{"formula": "Nb3Al", "sg": "Pm-3n", "case": "unsupported (110) film with a thickness of 0.64 nm, made, 7 atomic layers, both faces Nb-terminated and cut 0.92 Å above the next Al layer, 300 K, current along [1-10]", "xc": "PBEsol + non-self-consistent spin-orbit coupling on rescaled r²SCAN geometries", "remark": "not checked against measurements", "ballistic conductance divided by width (G_b/W) [G₀/nm]": 3.88, "ballistic electrical conductance divided by cross-section area [×10¹⁵ S/m²]": 0.471, "ballistic conductance per unit area relative to bulk": 0.504, "conductivity normalised by its bulk value at the same constant τ": 0.539}
{"formula": "substitutional N on an O site near the amorphous Al2O3/amorphous InGaZn4O7 interface", "case": "1.0 Å into the amorphous InGaZn4O7 from interface 1, at a site bonded to 1 Al + 2 Ga + 1 Zn", "xc": "HISS", "remark": "one site in one model; a metastable level in HSE06; a nearby site is lower; a lower state of another sort isn't counted; includes a wider rearrangement of the stack; not converged with the cell's size; an unsure charge correction; the same calculation in HSE06 missed its lab check", "defect level (+5/+4) above E_V of a-InGaZn4O7 [eV]": 1.45}
{"formula": "amorphous In-Ga oxide (In:Ga = 1:2)", "case": "O atom (bonded to 3 Ga at 1.86 to 1.92 Å), defect-free, quenched sample 8", "xc": "r²SCAN with semicore states", "remark": "such values missed their lab check; a learned potential made the glass", "¹⁷O quadrupole coupling constant (C_Q) [MHz]": 6.01}
{"formula": "amorphous In-Ga-Zn oxide (In:Ga:Zn = 1:2:1)", "case": "O atom (bonded to 1 In, 2 Ga and 1 Zn; 3.58 Å from the defect) at interstitial H (charge -1; as a hydroxyl; nearest metals In at 2.5 Å, Zn at 2.6 Å, In at 2.7 Å, In at 2.7 Å and Zn at 2.8 Å)", "xc": "DFT-r2SCAN", "remark": "such values missed their lab check; a learned potential made the glass; it may ionize in a larger cell; metals trap two of the electrons, and in HSE06 such forms are almost never as stable as charge +1; includes a lasting rearrangement of the glass", "¹⁷O quadrupole coupling constant (C_Q) [MHz]": 2.83, "quadrupolar asymmetry parameter η_Q": 0.47}
{"formula": "IrCp(CO)2 adsorbed on Ir(211) precovered with 5.5 H per nm²", "case": "1.82 nm² cell", "xc": "rev-vdW-DF2", "remark": "an adsorbate's ring lies on the surface, and has nearly left its metal", "minimum Ir-Ir bond length between adsorbate and surface [angstrom]": 2.67, "shortest C-Ir distance (adsorbate C, surface Ir) [angstrom]": 2.03, "max. C-C bond length (adsorbate) [angstrom]": 1.52, "longest Ir-C bond length in the adsorbate [angstrom]": 2.26, "longest C-O bond length in the adsorbate [angstrom]": 1.18}
{"formula": "beta-Ga2O3", "sg": "C2/m", "case": "In on Ga's site next to Mg on Ga's site, charge 0, spin 1/2, on the Ga site with 6 O at a mean 2.00 Å and the Ga site with 6 O at a mean 2.00 Å, about C1 symmetry, nucleus: O with 3 Ga at 1.84 to 1.96 Å, 3.05 Å from the atom with the most spin", "xc": "DFT-HSE06", "¹⁷O Fermi contact term [MHz]": -3.72, "A_dip(¹⁷O) (A∥ = A_iso + 2A_dip) [MHz]": -3.78, "¹⁷O nuclear quadrupole coupling e²Qq/h [MHz]": 4.75, "electric field gradient asymmetry parameter": 0.46, "net unpaired spin inside the atomic Voronoi polyhedron [electrons]": 0.019, "l = 0 projected spin population in the atom's PAW sphere [electrons]": 0.001}
{"formula": "gaseous GeCl2(CO)⁻", "case": "doublet, in loosely held pieces, anion of: carbonyldichlorogermanium", "xc": "ωB97X-D3(BJ)", "Ge-Cl distance (min.) [angstrom]": 2.316, "Ge–C distance [angstrom]": 3.949}
{"formula": "the aqueous equilibrium [Pb(C3H2O4)(H2O)3] ⇌ [Pb(C3H2O4)(OH)(H2O)2]⁻ + H⁺", "case": "ligand, in any protonation state: malonate", "xc": "LC-ωPBE-D3(BJ)/SMD//B3LYP-D4 with no outer waters and a literature proton hydration energy", "remark": "the same calculation in ωB97M-V/SMD missed its lab check; the method's mean absolute error on like measurements is 4.1 log units", "acid dissociation constant (pKa) at 25 °C": 13.0}
{"formula": "a-In–Ga–Zn–O with cation ratio In:Ga:Zn = 10:1:1", "case": "O atom (bonded to 2 In and 1 Ga; 3.57 Å from the defect) at interstitial H (charge +1; as a hydroxyl; nearest metals In at 2.5 Å, In at 2.6 Å, In at 2.6 Å, In at 2.7 Å and In at 3.2 Å)", "xc": "DFT-r2SCAN", "remark": "not checked against measurements; a learned potential made the glass; without the cell's charged background, about 0.2 eV higher per unit of positive charge; with the core hole its sign may differ", "O 1s binding energy shift in the initial-state approximation, relative to the O mean in the pristine film [eV]": 0.30, "O 1s binding energy shift without final-state effects, relative to the same atom in the absence of the defect [eV]": 0.28}
{"formula": "Si(100)-2×1 fully covered by F-Si-Si-F dimers", "case": "one impact of a neutral 5 eV F atom, incident along the normal, on a line that passes 1.31 Å from Si 2.5 Å below the top and 0.63 Å from Si 3.9 Å below the top, slab at 0 K, at the moment of the greatest force on the projectile", "xc": "RPBE on r²SCAN geometries", "remark": "not checked against measurements; one trajectory, not a mean", "potential energy U, with U = 0 for the slab at rest and the projectile infinitely far away [eV]": 0.17}
{"formula": "α-Al2O3", "sg": "R-3c", "case": "substitutional F impurity at the O site adjacent to a substitutional Zn impurity at the Al site (FO–ZnAl), charge +1, spin 1/2, about C1 symmetry, nucleus: F with 2 Al at 1.89 to 1.96 Å, part of the defect, 2.72 Å from the atom with the most spin", "xc": "PBEsol on HSE06 geometries", "net unpaired spin inside the atomic Voronoi polyhedron [electrons]": -0.002}
{"formula": "monoclinic HfO2", "case": "substitutional Sn impurity at the Hf site adjacent to a N interstitial (Sn(Hf)–N(i)), charge 0, spin 1/2, about C1 symmetry, nucleus: O with 3 Hf at 2.09 to 2.18 Å, 2.59 Å from the atom with the most spin", "xc": "DFT-HSE06", "¹⁷O Fermi contact term [MHz]": -7.96, "A_dip(¹⁷O) (A∥ = A_iso + 2A_dip) [MHz]": -4.17, "¹⁷O nuclear quadrupole coupling e²Qq/h [MHz]": 1.61, "electric field gradient asymmetry parameter": 0.21, "net unpaired spin inside the atomic Voronoi polyhedron [electrons]": 0.023, "l = 0 projected spin population in the atom's PAW sphere [electrons]": 0.001}
{"formula": "gas-phase oxidative addition WCp2 + HBr → WHCp2Br", "xc": "r²SCAN-D4//ωB97X-D3(BJ)", "remark": "the same calculation in ωB97M-V missed its lab check on activation energies; strong spin-orbit coupling is left out", "enthalpy of activation at 298 K (singlet pathway, from separated reactants) [kJ mol⁻¹]": 20.4}
{"formula": "ZnO", "case": "substitutional Ag impurity at the Zn site adjacent to a vacancy on the Zn sublattice (AgZn–VZn), net spin 1 μB at charge -2 and 0 μB at charge -3", "xc": "DD-r²SCAN", "remark": "the pair isn't bound at some charges; such barriers missed their lab check, and real ones can be far lower", "classical electron capture barrier at charge -2 from the configuration coordinate diagram [eV]": 0.06, "Marcus electron-capture barrier, q = -2 [eV]": 0.05}
{"formula": "Ag", "sg": "Fm-3m", "case": "Ga substituting for Ag at the (111) coherent twin boundary", "xc": "PBEsol on rescaled r²SCAN geometries (VASP)", "remark": "not checked against measurements", "segregation energy at the site closest to the fault plane (negative = bound) [eV]": -0.026}
{"formula": "the reaction SiH2Cl2* → SiH2Cl* + Cl* on Si-terminated MnP-type RhSi(011) (axes b < a < c) precovered with 10.1 F per nm²", "case": "1.58 nm² cell", "xc": "optB88-vdW//rev-vdW-DF2", "remark": "the same calculation in rev-vdW-DF2 missed its lab check on clean surfaces' barriers; the surface itself rearranges; the layer rearranges into a lower form than its reference; the layer has a lower arrangement that the search missed; counts from the reactant's rearranged layer; the top may be too high, as its layer is in a higher form than the reactant's; may include a further rebuilding of the surface; only an estimate, as no saddle converged", "E_a from the adsorbed reactant [eV]": 0.67}
{"formula": "InGaZnO4", "case": "recoiling O atom, layered, Ga/Zn-ordered structure, axes b < a < c, bonded to 3 In and 1 Zn, 182-atom cell at 0 K, kicked along [-0.12 -1 0.98], 48° from pointing at a bonded neighbour, on a line that passes 0.6 Å from the Ga atom 4.5 Å ahead, one trajectory after a recoil of 15.7 eV", "xc": "DFT-r2SCAN", "remark": "not checked against measurements; may be off, as a trajectory didn't conserve energy well", "excess potential energy ΔE_pot over the pristine lattice at the trajectory's highest-energy snapshot [eV]": 11.87}
{"formula": "amorphous-phase Al2SiO5", "case": "reaction Al-O + HCl → Al-Cl + H-O of one molecule with one Al-O bond, at one 1.75 Å bond picked as typical, with the attacked Al bonded to 4 O, and the leaving O to 1 Si and 2 Al at angles of 116° and 150° to the bond", "xc": "r²SCAN+rVV10", "remark": "a learned potential made the glass; other bonds change too; the attacked bond doesn't fully break", "ZPE correction to ΔE_rxn (relative to the separated gas molecule and glass) [eV]": 0.16}
{"formula": "the reaction SiH3Cl* → SiH3* + Cl* on Si-terminated Mo3Si(110) precovered with 8.9 Si per nm²", "case": "1.35 nm² cell", "xc": "harmonic transition-state theory on optB88-vdW//rev-vdW-DF2", "remark": "the same calculation in rev-vdW-DF2 missed its lab check on clean surfaces' barriers", "log10(k_f/s⁻¹) at 200 °C": 5.6, "log10(k_f/s⁻¹) at 300 °C": 6.6, "log10(k_f/s⁻¹) at 400 °C": 7.4, "log10 k_b (s⁻¹ per site, unit coverages) at 300 °C": 0.4, "log10 of the reactive sticking coefficient at 300 °C": -4.3}
{"formula": "aqueous reaction H15FSi10 (SMILES F[SiH]1[SiH]2[SiH2][SiH]3[SiH2][SiH]([SiH2]2)[SiH2][SiH]1[SiH2]3) + HOCl → HCl + H15FOSi10 (SMILES F[SiH]1O[SiH]2[SiH2][SiH]3[SiH2][SiH]([SiH2]2)[SiH2][SiH]1[SiH2]3)", "case": "undissociated molecules at 1 mol/L in pure water, no explicit solvent", "xc": "LC-ωPBE-D3(BJ)/SMD//B3LYP-D4", "remark": "checked against only a few measurements", "reaction Gibbs energy Δ_rG at 25 °C [kJ mol⁻¹]": -408.0}
{"formula": "W2C", "sg": "P-31m", "case": "vacancy-mediated migration of Pd, on W's site, paired with a vacancy of W", "xc": "DFT-r2SCAN", "remark": "not checked against measurements", "E_b(solute–vacancy), with E_b > 0 for attraction [eV]": 0.27}
{"formula": "AP-stacked CdCl2-on-SnSe2 bilayer in the AbC CbA registry", "case": "sites lettered from the bottom, anions in capitals, strained to a common lattice", "xc": "r²SCAN+rVV10", "remark": "not checked against measurements", "E − E(AbC AcB) [meV per unit cell]": 63.29, "interlayer spacing d (between the facing atomic planes) [angstrom]": 3.789, "electrostatic potential of the top vacuum region relative to the bottom one [mV]": 31.9}
{"formula": "MgO", "sg": "Fm-3m", "case": "Na on Mg's site next to Ti on Mg's site, charge -1, spin 1, about C2v symmetry, nucleus: Ti with 6 O at 2.13 to 2.20 Å, part of the defect and with the most spin", "xc": "DD-PBE0 on HSE06 geometries", "remark": "not checked against measurements", "e²qQ/h of ⁴⁷Ti [MHz]": -38.4}
{"formula": "uncovered (110) face of tungsten", "case": "band of the skeletal bend at CH bonded to two C and two W (mixed with the skeletal bend at C bonded to two C, N and two W; one mode per cell) at the reacting site after the step aniline → NHPh* + H* (aniline dissociates at a bond to H), 1.1 nm² cell", "xc": "rev-vdW-DF2", "remark": "such values missed their lab check in r2SCAN+rVV10; the product may have lower forms", "vibrational frequency in the harmonic approximation [1/cm]": 543}
{"formula": "reaction AlCpCl2* → AlCl2* + (Cp)* on Al/Cu-terminated θ-CuAl2(101)", "xc": "harmonic transition-state theory on RPBE//rev-vdW-DF2", "log10(k_f/s⁻¹) at 200 °C": 6.9, "log10(k_f/s⁻¹) at 300 °C": 7.9, "log10(k_f/s⁻¹) at 400 °C": 8.7, "log10 k_b (s⁻¹ per site, unit coverages) at 300 °C": 8.8, "log10 of the reactive sticking coefficient at 300 °C": -5.8}
{"formula": "NbN", "sg": "P-6m2", "case": "vacancy-mediated migration of Ca, on Nb's site, paired with a vacancy of Nb", "xc": "PBEsol on r²SCAN geometries", "remark": "not checked against measurements; a structure wasn't relaxed in its final electronic state", "E_b(solute–vacancy), with E_b > 0 for attraction [eV]": 0.69}
{"formula": "wurtzite ZnO alloyed with Na and Y at 16.7% and 16.7% of the cation sites, respectively", "case": "stress-free, one quasi-random Zn32Na8Y8O48 cell", "xc": "r²SCAN+rVV10", "remark": "not checked against measurements", "piezoelectrically stiffened longitudinal sound velocity along the c axis [km s⁻¹]": 5.52}
{"formula": "bond-breaking attack by aqueous OH⁻, with N(CH3)4⁺ present, on the Si–C bond of the low-k SiOCH model cluster Si(OSiH3)2(OH)–CH3", "case": "3 further explicit waters, etchant at 1 mol/L, its parts already together, associative path", "xc": "ωB97M-V/SMD//B3LYP-D4", "remark": "this method missed its lab check; the change with temperature is unreliable; B3LYP-D4 and ωB97M-V disagree, so the saddle may be misplaced", "ΔG‡(80 °C, largest rise from reactants or any earlier minimum) [kJ mol⁻¹]": 140.0, "base-10 logarithm of the per-bond Eyring rate in s⁻¹ at 80 °C and a pre-associated etchant concentration of 1 mol L⁻¹": -7.8}
{"formula": "amorphous In-Ga oxide (In:Ga = 1:5)", "case": "Ga atom (bonded to 4 O and 1 H; to 5 O without the defect; 1.85 Å from the defect) at an O vacancy holding two H (charge 0; as two H on metals; the missing O was bonded to 3 Ga; nearest metals Ga at 1.9 Å, Ga at 1.9 Å, Ga at 2.1 Å, Ga at 3.1 Å and Ga at 3.6 Å)", "xc": "HSE06 on r²SCAN geometries", "remark": "such values missed their lab check; a learned potential made the glass", "C_Q (e²qQ/h) of ⁷¹Ga [MHz]": -30.3}
{"formula": "zinc-blende ZnSe", "sg": "F-43m", "case": "Cl on Se's site next to Li on Zn's site, charge 0, C3v symmetry, local vibrational mode: the 2nd highest of 2", "xc": "RPBE at r²SCAN's lattice", "harmonic frequency calculated in the 64-atom host supercell with one k-point [1/cm]": 347}
{"formula": "4H-SiC", "case": "Ru interstitial (Ru(i)), net spin 1 μB at charge -1 and 0 μB at charge -2", "xc": "HISS + one-dimensional multiphonon theory with HSE06 coupling", "remark": "the carrier changes its orbital on the way; such values missed their lab check badly, and real capture can be far faster", "direct non-radiative multiphonon capture cross-section for electrons at 300 K, defect initially in charge state -1 [cm²]": 7.4e-17}
{"formula": "perovskite BaZrO3 with 1 Sc for Zr and 1 Nb for Zr in 8 formula units", "case": "lowest arrangement found, stress-free, space group C2/m, pseudocubic axes a ≤ b ≤ c", "xc": "r²SCAN+rVV10", "remark": "this method missed its lab check; its symmetry isn't settled", "frequency of the a-polarised soft phonon [1/cm]": 99, "frequency of the soft mode polarized along b [1/cm]": 99, "c-axis soft-mode frequency [1/cm]": 115, "soft-mode share of the a-axis lattice permittivity": 0.26, "proportion of the ionic dielectric response along b arising from the soft phonon": 0.26, "proportion of the ionic dielectric response along c arising from the soft phonon": 0.47}